* V3RhAu (I4mm), Ag substituting for Rh, 1 in 5: PBEsol substitution energy 1.1 eV
* tetragonal TiNbRu₂ intermetallic (P4/mmm): MS-B86bl D(E) averaged from about 0.4 eV below to about 0.4 eV above E_F 0.770 states/eV per atom